Calculations on Sc2Zn2CP2 in P-6m2 (-1.2% biaxial strain in the (0001) plane) with DFT (PBE) yield a lattice constant a of 3.764 Å, a lattice constant c of 9.598 Å, a density of 4.155 g/cm³, a mean distance to the nearest neighbour of 2.253 Å, a shortest distance from Sc to its first shell of neighbours of 2.173 Å and a longest distance from Sc to its first shell of neighbours of 2.812 Å. Calculations on NbTaC in Pm with DFT (PBE) yield a lattice constant a of 4.974 Å, a lattice constant b of 3.130 Å, a lattice constant c of 10.85 Å, a density of 11.25 g/cm³, a mean distance to the nearest neighbour of 2.195 Å and a β of the conventional cell of 90.04 °. With DFT (r2SCAN), we obtain for NbZrSr₂O₆ in P4/mmm (8 GPa) a lattice constant a of 4.037 Å, a lattice constant c of 8.088 Å, a density of 5.737 g/cm³, a mean distance to the nearest neighbour of 2.174 Å, a shortest distance from O to its first shell of neighbours of 1.983 Å and a longest distance from O to its first shell of neighbours of 2.061 Å. Calculations on α-MoSi₂ ((110) in-plane biaxial strain of +0.75%) with DFT (PBE) yield a lattice constant a of 3.224 Å, a lattice constant c of 7.928 Å, a density of 6.132 g/cm³, a mean distance to the nearest neighbour of 2.613 Å, a shortest distance from Mo to its first shell of neighbours of 2.617 Å and a longest distance from Mo to its first shell of neighbours of 2.659 Å. In the lab, unstrained MoSi2 (C11b, I4/mmm) shows a = 3.19, c = 7.83 Å. In the lab, unstrained MoSi2 (I4/mmm) shows a density of 6.29 g/cm³ (X-ray density). Calculations on ordered Hg₀.₂Zn₀.₈Te in I4̄ with DFT (r2SCAN) yield a lattice constant a of 9.795 Å, a lattice constant c of 6.208 Å, a density of 6.135 g/cm³ and a mean distance to the nearest neighbour of 2.666 Å. Calculations on Al₂NP in P3m1 with DFT (PBEsol) yield a lattice constant a of 3.457 Å, a lattice constant c of 5.773 Å, a density of 2.749 g/cm³ and a mean distance to the nearest neighbour of 2.025 Å. With DFT (PBE), we obtain for CoZnOTe in R3m (+0.5% biaxial strain in the (0001) plane) a lattice constant a of 3.515 Å, a lattice constant c of 19.06 Å, a density of 6.545 g/cm³, a mean distance to the nearest neighbour of 2.096 Å, a shortest distance from O to its first shell of neighbours of 1.961 Å and a longest distance from O to its first shell of neighbours of 2.041 Å. With DFT (PBEsol), we obtain for zincblende Si₀.₅Ge₀.₅ (+2% [111] uniaxial strain) a lattice constant a of 5.582 Å, a density of 3.847 g/cm³, a mean distance to the nearest neighbour of 2.411 Å, a shortest distance from Si to its first shell of neighbours of 2.411 Å, a longest distance from Si to its first shell of neighbours of 2.436 Å and a mean transverse strain of -0.325 %.